DFT results

| Compound | System | Functional | Remark | Fermi contact term for ¹¹⁵In [MHz] | Principal value of A(¹¹⁵In) with the smallest magnitude [MHz] | Principal hyperfine parameter Aii of ¹¹⁵In (second largest in magnitude) [MHz] | Largest-magnitude principal value of the ¹¹⁵In hyperfine tensor [MHz] |
|---|---|---|---|---|---|---|---|
| InGaZnO₄ (amorphous, low density, 4.75 g/cm³) | In atom (neighbours O at 2.08, 2.09 and 2.16 Å; nearest metal Ga at 3.32 Å; 2.11 Å from the defect) with the most spin in its sphere at an O vacancy (charge +1; the missing O was bonded to 2 In and 1 Zn; nearest metals In at 2.1 Å, Zn at 2.5 Å, In at 2.5 Å, Ga at 3.1 Å and Ga at 3.6 Å) | LAK on r2SCAN geometries | not checked against measurements; a learned potential made the glass; the isotropic part lacks core polarization; this form is never the stable one in HSE06 | 5085 | 4990 | 4992 | 5272 |
| amorphous In-Zn mixed oxide with a molar In-to-Zn ratio of 1:1 | In atom (neighbours O at 2.05, 2.07, 2.09 and 2.13 Å; nearest metal In at 3.11 Å; 2.18 Å from the defect) at an O vacancy (charge +1; the missing O was bonded to 3 In; nearest metals In at 2.2 Å, In at 2.2 Å, In at 2.4 Å, Zn at 3.2 Å and Zn at 3.4 Å) | LAK on r2SCAN geometries | not checked against measurements; a learned potential made the glass; it may ionize in a larger cell; the isotropic part lacks core polarization; this form is never the stable one in HSE06 | 1182 | 1137 | 1144 | 1266 |
| a-InGaZnO (In:Ga:Zn = 2:1:2) | In atom (neighbours O at 2.13, 2.16, 2.19, 2.25, 2.26 and 2.38 Å; nearest metal Zn at 3.10 Å; 4.49 Å from the defect) at an O vacancy (charge +1; the missing O was bonded to 2 In, 1 Ga and 1 Zn; nearest metals Ga at 1.8 Å, Zn at 1.9 Å, In at 2.7 Å, In at 2.8 Å and Zn at 3.3 Å) | LAK on r2SCAN geometries | not checked against measurements; a learned potential made the glass; the isotropic part lacks core polarization; this form is never the stable one in HSE06 | 67.5 | 66.0 | 66.0 | 70.5 |
| amorphous In-Zn mixed oxide with a molar In-to-Zn ratio of 5:1 | In atom (neighbours O at 2.10, 2.13, 2.13, 2.18 and 2.19 Å; H at 2.12 Å; nearest metal Zn at 3.07 Å; 2.12 Å from the defect) at interstitial H (charge 0; as H on metal; nearest metals In at 2.0 Å, In at 2.1 Å, Zn at 3.1 Å, In at 3.2 Å and In at 3.5 Å) | LAK on r2SCAN geometries | a learned potential made the glass; the structure isn't a minimum in HSE06; the isotropic part lacks core polarization; this form is never the stable one in HSE06 | -244 | -217 | -254 | -261 |
| a-InGaZnO (In:Ga:Zn = 2:1:1) | In atom (neighbours O at 2.04, 2.11, 2.13 and 2.13 Å; H at 1.86 Å; nearest metal In at 3.27 Å; 1.86 Å from the defect) at interstitial H (charge 0; as H on metal; nearest metals In at 1.9 Å, Ga at 2.5 Å, In at 3.0 Å, Zn at 3.2 Å and In at 3.3 Å) | LAK on r2SCAN geometries | a learned potential made the glass; the structure isn't a minimum in HSE06; the isotropic part lacks core polarization; this form is never the stable one in HSE06 | -511 | -464 | -527 | -543 |
| amorphous In-Ga mixed oxide with a molar In-to-Ga ratio of 1:1 | In atom (neighbours O at 2.02, 2.05, 2.17, 2.28 and 2.49 Å; nearest metal Ga at 3.18 Å; 1.97 Å from the defect) at an O vacancy (charge +1; the missing O was bonded to 3 In; nearest metals In at 2.0 Å, In at 2.1 Å, In at 2.5 Å, Ga at 3.4 Å and In at 3.4 Å) | LAK on r2SCAN geometries | not checked against measurements; a learned potential made the glass; the isotropic part lacks core polarization; this form is never the stable one in HSE06 | 446 | 409 | 417 | 511 |
| a-InGaZnO (In:Ga:Zn = 1:1:2) | In atom (neighbours O at 2.12, 2.15, 2.17, 2.22, 2.39 and 2.54 Å; nearest metal Zn at 2.87 Å; 4.62 Å from the defect) at an O vacancy (charge +1; the missing O was bonded to 1 In and 2 Zn; nearest metals Zn at 2.0 Å, Zn at 2.3 Å, In at 2.3 Å, Ga at 3.3 Å and Ga at 3.5 Å) | LAK on r2SCAN geometries | not checked against measurements; a learned potential made the glass; it may ionize in a larger cell; the isotropic part lacks core polarization; this form is never the stable one in HSE06 | 179 | 176 | 177 | 182 |
| amorphous In-Ga mixed oxide with a molar In-to-Ga ratio of 3:1 | In atom (neighbours O at 2.10, 2.15, 2.16, 2.19, 2.36 and 2.36 Å; nearest metal In at 3.12 Å; 4.72 Å from the defect) at an O vacancy holding one H (charge 0; as H on metal; the missing O was bonded to 4 In; nearest metals In at 1.9 Å, In at 2.0 Å, In at 2.4 Å, In at 3.8 Å and In at 3.8 Å) | DFT (r2SCAN) | not checked against measurements; a learned potential made the glass; it may ionize in a larger cell; this method's Ga and In couplings were 30 to 70% too small in two measured radicals; the isotropic part lacks core polarization; this form is never the stable one in HSE06 | 163 | 161 | 161 | 168 |
| amorphous In-Ga-Zn oxide (In:Ga:Zn = 4:2:3) | In atom (neighbours O at 2.10, 2.20, 2.21, 2.27, 2.31 and 2.54 Å; nearest metal Ga at 3.05 Å; 4.62 Å from the defect) at an O vacancy (charge +1; the missing O was bonded to 2 In and 2 Zn; nearest metals In at 2.0 Å, Zn at 2.2 Å, Zn at 2.6 Å, In at 3.2 Å and In at 3.5 Å) | DFT (r2SCAN) | not checked against measurements; a learned potential made the glass; it may ionize in a larger cell; this method's Ga and In couplings were 30 to 70% too small in two measured radicals; the isotropic part lacks core polarization; this form is never the stable one in HSE06 | 317 | 316 | 317 | 319 |
| amorphous In-Ga oxide (In:Ga = 1:2) | In atom (neighbours O at 2.04, 2.13, 2.13, 2.15 and 2.16 Å; nearest metal Ga at 3.01 Å; 4.63 Å from the defect) at an O vacancy (charge +1; the missing O was bonded to 3 Ga; nearest metals Ga at 1.8 Å, Ga at 2.0 Å, Ga at 2.2 Å, In at 3.3 Å and Ga at 3.4 Å) | DFT (r2SCAN) | not checked against measurements; a learned potential made the glass; this method's Ga and In couplings were 30 to 70% too small in two measured radicals; the isotropic part lacks core polarization; this form is never the stable one in HSE06 | 78.6 | 76.2 | 76.5 | 83.2 |
| a-InGaZnO (In:Ga:Zn = 2:1:3) | In atom (neighbours O at 2.12, 2.12, 2.25, 2.27, 2.30 and 2.31 Å; nearest metal Zn at 3.10 Å; 5.13 Å from the defect) at an O vacancy (charge +1; the missing O was bonded to 1 In, 1 Ga and 1 Zn; nearest metals Ga at 2.0 Å, Zn at 2.2 Å, In at 2.3 Å, In at 2.9 Å and Zn at 3.2 Å) | DFT (r2SCAN) | not checked against measurements; a learned potential made the glass; this method's Ga and In couplings were 30 to 70% too small in two measured radicals; the isotropic part lacks core polarization; this form is never the stable one in HSE06 | 125 | 122 | 123 | 129 |
| amorphous In-Ga oxide (In:Ga = 2:1) | In atom (neighbours O at 2.10, 2.15, 2.16, 2.20, 2.25 and 2.46 Å; nearest metal In at 3.13 Å; 5.1 Å from the defect) at an O vacancy (charge +1; the missing O was bonded to 2 In and 1 Ga; nearest metals In at 1.8 Å, In at 2.1 Å, Ga at 2.6 Å, Ga at 3.2 Å and Ga at 3.4 Å) | HSE06 on r2SCAN geometries | not checked against measurements; a learned potential made the glass; this method's Ga and In couplings were 30 to 70% too small in two measured radicals; the isotropic part lacks core polarization; this form is never the stable one in HSE06 | 129 | 124 | 125 | 136 |
| a-InGaZnO (In:Ga:Zn = 3:1:1) | In atom (neighbours O at 2.04, 2.21, 2.21, 2.23 and 2.29 Å; H at 1.90 Å; nearest metal In at 3.02 Å; 1.9 Å from the defect) at an O vacancy holding one H (charge 0; as H on metal; the missing O was bonded to 3 In; nearest metals In at 1.9 Å, In at 2.1 Å, In at 2.5 Å, Zn at 2.6 Å and In at 3.6 Å) | HSE06 on r2SCAN geometries | not checked against measurements; a learned potential made the glass; this method's Ga and In couplings were 30 to 70% too small in two measured radicals; the isotropic part lacks core polarization; this form is never the stable one in HSE06 | 156 | 145 | 146 | 178 |
| amorphous In-Zn mixed oxide with a molar In-to-Zn ratio of 2:1 | In atom (neighbours O at 2.09, 2.11 and 2.12 Å; nearest metal Zn at 3.13 Å; 2.4 Å from the defect) with the most spin in its sphere at an O vacancy (charge +1; the missing O was bonded to 1 In and 3 Zn; nearest metals Zn at 1.9 Å, Zn at 2.4 Å, In at 2.4 Å, Zn at 2.5 Å and In at 3.3 Å) | DFT (r2SCAN) | not checked against measurements; a learned potential made the glass; this method's Ga and In couplings were 30 to 70% too small in two measured radicals; the isotropic part lacks core polarization; this form is never the stable one in HSE06 | 3873 | 3780 | 3781 | 4058 |
| amorphous In-Zn mixed oxide with a molar In-to-Zn ratio of 1:2 | In atom (neighbours O at 2.07, 2.12, 2.17 and 2.17 Å; nearest metal Zn at 3.09 Å; 1.96 Å from the defect) at an O vacancy (charge +1; the missing O was bonded to 4 In; nearest metals In at 1.9 Å, In at 2.0 Å, In at 2.5 Å, Zn at 2.9 Å and In at 3.0 Å) | HSE06 on r2SCAN geometries | not checked against measurements; a learned potential made the glass; it may ionize in a larger cell; this method's Ga and In couplings were 30 to 70% too small in two measured radicals; the isotropic part lacks core polarization; this form is never the stable one in HSE06 | 767 | 737 | 742 | 822 |
| amorphous In-Ga-Zn oxide (In:Ga:Zn = 2:3:1) | In atom (neighbours O at 2.11, 2.14, 2.31, 2.41 and 2.57 Å; nearest metal Zn at 3.01 Å; 1.86 Å from the defect) with the most spin in its sphere at an O vacancy (charge +1; the missing O was bonded to 2 In, 1 Ga and 1 Zn; nearest metals In at 1.9 Å, Zn at 2.2 Å, In at 2.4 Å, Ga at 2.6 Å and Ga at 3.7 Å) | HSE06 on r2SCAN geometries | not checked against measurements; a learned potential made the glass; it may ionize in a larger cell; this method's Ga and In couplings were 30 to 70% too small in two measured radicals; the isotropic part lacks core polarization; this form is never the stable one in HSE06 | 6372 | 6293 | 6295 | 6527 |
| a-InGaZnO (In:Ga:Zn = 5:1:6) | In atom (neighbours O at 2.08, 2.10, 2.18 and 2.35 Å; H at 1.78 Å; nearest metal Zn at 3.07 Å; 1.78 Å from the defect) at an O vacancy holding one H (charge 0; as H on metal; the missing O was bonded to 2 In and 2 Zn; nearest metals In at 2.0 Å, Zn at 2.0 Å, In at 2.2 Å, Zn at 2.7 Å and Ga at 3.6 Å) | HSE06 on r2SCAN geometries | not checked against measurements; a learned potential made the glass; this method's Ga and In couplings were 30 to 70% too small in two measured radicals; the isotropic part lacks core polarization; this form is never the stable one in HSE06 | -104 | -84.0 | -111 | -116 |
| a-InGaZnO (In:Ga:Zn = 3:2:1) | In atom (neighbours O at 2.13, 2.16, 2.16 and 2.26 Å; H at 2.32 Å; nearest metal In at 3.20 Å; 2.0 Å from the defect) at an O vacancy holding one H (charge 0; as H on metal; the missing O was bonded to 3 In; nearest metals In at 2.0 Å, In at 2.3 Å, In at 2.5 Å, In at 3.0 Å and In at 3.5 Å) | DFT (r2SCAN) | not checked against measurements; a learned potential made the glass; it may ionize in a larger cell; this method's Ga and In couplings were 30 to 70% too small in two measured radicals; the isotropic part lacks core polarization; this form is never the stable one in HSE06 | 1641 | 1605 | 1610 | 1708 |